{"compound": "a bilayer of α-In2Se3-type Ga2Te3 (fourfold side down) in AbBcA CaAbC stacking", "system": "sites lettered from the bottom, anions in capitals", "method": "optB86b-vdW", "remark": "not checked against measurements; rough, as the gap is nearly or fully closed; a layer's own planes slip at some shifts, so it may keep its form only by symmetry; sensitive to the choice of valence shells", "energy of this stacking minus that of AbBcA BcCaB stacking [meV per unit cell]": 17.04, "distance from the top atomic plane of the lower layer to the bottom atomic plane of the upper layer [angstrom]": 3.302}
{"compound": "bare Ru(0001) surface", "system": "band of the symmetric Ru-Si stretch of SiH bonded to three Ru (one mode per cell) at the reacting site after the step SiH3(NiPr2) → SiH3* + NiPr2*, 1.0 nm² surface cell", "method": "r²SCAN+rVV10", "remark": "such values missed their lab check in r2SCAN+rVV10; the product may have lower forms", "harm. freq. [cm^-1]": 411}
{"compound": "thermal ALD of ScSi on Sc/Si-terminated ScSi(010) (axes c < a < b) from ScCp2Cl, then Si3H8", "system": "doses: 10 Pa for 2 s then 100 Pa for 10 s, with 5 s purges", "method": "a mean-field microkinetic model on RPBE//rev-vdW-DF2 (worse than guessing on published processes)", "remark": "this model missed its lab check; the model has no silicide that is richer in Si; the model has no sink for the precursor's carbon, so any that stays limits growth; no growth of ScSi, with solid SiC favoured; that may be false, as this functional puts deposition too far uphill", "net Sc atom uptake per ALD cycle at 200 °C [atoms/nm²]": 0.00, "net Sc atom uptake per ALD cycle at 300 °C [atoms/nm²]": 0.00, "net Sc atom uptake per ALD cycle at 400 °C [atoms/nm²]": 0.00}
{"compound": "monoclinic HfO2", "system": "v_{O}–Sc_{Hf}, at the O site with 4 Hf neighbors (average distance 2.20 Å), spin moment 0 μB in the -1 charge state and 1 μB in the -2 charge state", "method": "HISS", "remark": "the pair isn't bound at some charges", "ΔQ (-1/-2) [amu^½ Å]": 2.19, "max. atomic displacement, -1/-2 [angstrom]": 0.09}